According to PET-OMat-S (machine-learned potential), antifluorite Ag2Te has a C11 of 48.18 GPa, a C12 of 49.32 GPa and a C44 of -4.16 GPa.
According to DFT-PBEsol, ordered Sc0.4In0.2Al0.4N (Immm, no. 71) (at 3 GPa) has a cell parameter a of 3.076 Å, a lattice parameter b of 4.400 Å, a c lattice constant of 15.28 Å, a ρ of 5.282 g/cm^3, a mean nearest-neighbor separation of 2.110 Å and a d_min(N–first shell) of 2.066 Å.
According to DFT-PBE, HfZrO3S (Pmm2, no. 25) (remark: doubtful: it relaxed to a cell whose proportions differ from the given one's by over 8%) has a directionally averaged hole effective mass (harmonic mean) of 1.411 m₀.
According to DFT (LDA), Heusler Ru2FeSn (+2.4% biaxial strain in the (001) plane) has a total magnetic moment per atom of 0.97 μ_B/atom. When unstrained Ru2FeSn (Heusler, Fm-3m) is measured, the saturation moment per atom is 0.825 μB (77 K, in a field of 7 kOe).
According to DFT-PBE, MoRuPt4Si6 (Pm, no. 6) (+3.38% shear strain between [010] and [001]) has an average DOS within approximately ±0.4 eV of the Fermi level of 0.289 states/eV per atom.
According to MACE-MPA-0 (machine-learned potential), CoAgRu2 (P6/mmm) has an enthalpy of formation of 1.15 eV atom⁻¹.
According to DFT-PBEsol, B2NAs (P-3m1, no. 164) (on the lattice of B2NP) has an average DOS within approximately ±0.2 eV of the Fermi level of 0.241 states/eV per atom.
According to DFT-r2SCAN, Ge3C2S2 (P3, no. 143) (+1% biaxial strain in the (0001) plane) has a volume of 19.9 Å^3/atom.
According to DFT-PBE, ZrCrN2 (P4/mmm, no. 123) has an average DOS within approximately ±0.2 eV of the Fermi level of 0.369 states/eV per atom, a mean carrier speed at the Fermi energy of 5.469 10⁵ m/s, a spin polarization P close to the Fermi level of 27.32 %, a Hill shear modulus of 147.0 GPa, a Young's modulus (Voigt–Reuss–Hill average) of 362.5 GPa and a C11 of 436.0 GPa.
At the DFT-PBE level, Ta2VNbO10 (Amm2, no. 38) shows a cell parameter a of 7.071 Å, a lattice parameter b of 7.111 Å, a c lattice constant of 9.330 Å, a ρ of 4.713 g/cm^3, a mean nearest-neighbor separation of 1.826 Å and a d_min(Ta–first shell) of 1.862 Å.
According to SCAN, PrVO3 (Pm-3m) has a calculated band gap Eg of 0.00 eV.
According to DFT-r2SCAN, Au3Bi (Fm-3m) has a mean carrier speed at the Fermi energy of 11.05 10⁵ m/s.
According to DFT-r2SCAN, Pt2Ni2GeSi3 (Pm) (+1.5% uniaxial strain along [100]) has an average DOS within approximately ±0.2 eV of the Fermi level of 0.242 states/eV per atom.
According to SevenNet-0 (machine-learned potential), PtS (P42/mmc, no. 131) (+1% biaxial strain in the (001) plane) has a lowest optical-branch frequency at the BZ center (negative for an imaginary mode) of 70.91 cm^-1.
At the DFT-PBE level, SrAl2TiO6 (R32) shows an enthalpy of formation of -2.80 eV atom⁻¹.
At the PET-OMat-S (machine-learned potential) level, Al2MnCu (P4/mmm, no. 123) shows a volume of 13.2 Å^3/atom.